[PBEsol on HSE06 geometries] cubic BN (F-43m), complex formed by O at the N position and a N vacancy, charge +1, spin 1/2, about Cs symmetry, nucleus: B with 3 N at 1.54 to 1.61 Å and 1 B at 1.93 Å, 1.93 Å from the atom with the most spin (remark: this charge is never the stable one): isotropic component of the boron-11 hyperfine interaction = 83.5 MHz, ¹¹B anisotropic hyperfine constant b (A∥ = a + 2b) = 14.0 MHz, boron-11 quadrupole coupling constant (QCC) = 0.69 MHz, integrated spin magnetization in the atom's Voronoi volume = 0.164 electrons